First-principles data

compound; system; method; remark; shortest bond from adsorbate Ta to surface F [Å]; largest adsorption-induced change in Ta-N bond length [Å]; largest adsorption-induced change in C-N bond length [Å]; largest adsorption-induced change in C-H bond length [Å]
Ta(NMe2)5 adsorbed on fluorinated anatase TiO2(101), with 5.2 terminal F and 5.2 bridging F per nm²; molecular adsorption, coverage 0.86 nm⁻²; r²SCAN+rVV10; the gap nearly closes, so it's sensitive to the cell and method; 2.62; 0.197; -0.013; -0.010